With r2SCAN+rVV10, we obtain for monoclinic Mg2N4SbSc [C2/c, monoclinic] a bulk elastic modulus of 179 GPa.
With r2SCAN+rVV10, we obtain for AgCuCdGeSe4 [I-4] a G-modulus of 18 GPa and an E-modulus of 49 GPa.
Calculations on trigonal S2V [P3, trigonal] with r2SCAN+rVV10 yield an exfoliation energy per unit area of 17.8 meV/Å^2.
With r2SCAN, we obtain for a (010)-oriented surface of monoclinic AlInN4SnZn [Pc, monoclinic] a surface formation energy of 1.7 J/m2.
Calculations on alpha-SeSn with r2SCAN+rVV10 yield a G-modulus of 19 GPa. Measurements on SeSn (Pnma) find a shear modulus of 9.7 GPa (ultrasonic pulse echo).
Calculations on B-Nb2O5 with rev-vdW-DF2 yield a formation energy from the elements of -2.8 eV per atom. In the lab, Nb2O5 (high-temperature form, P2/m) shows a formation enthalpy of -454 kcal/mol (298 K).
With RPBE, we obtain for the (010) surface of Pd4InAl [Pmc21] (remark: on (010), next to Pd) a RPBE energy of H2 fragments coadsorbed on neighboring sites of -0.04 eV.
Calculations on Cs3K9B24O40Br4 [Cm] with r2SCAN yield a self-trapping energy for holes of 0.57 eV and a self-trapped hole level depth of 2.06 eV.